At the rev-vdW-DF2 level, hydrogen loss from EtCp on Ru(0001) (EtCp_ad → cyclo[C(CHCH3)CHCHCHCH]_ad + H_ad) shows a d_TS(C-H), breaking bond of 1.46 Å, a magnitude of the imaginary frequency at the transition state in the rigid-slab approximation of 839 1/cm, a q_Bader(ads) at the TS of -0.40 e and a ZPE correction to E_a,fwd of -0.12 eV.

At the rev-vdW-DF2 level, the reaction Mo((CH3)3CN)2(N(CH3)2)2* → Mo(CH3C(CH2)(CH3)N)((CH3)3CN)(N(CH3)2)2* + H* on Mo(110) precovered with 4.6 H per nm² (1.75 nm² surface supercell) shows a d_TS(C-H), breaking bond of 1.56 Å, a magnitude of the imaginary frequency at the transition state in the rigid-slab approximation of 1112 1/cm, a q_Bader(ads) at the TS of -1.86 e and a ZPE correction to E_a,fwd of -0.17 eV.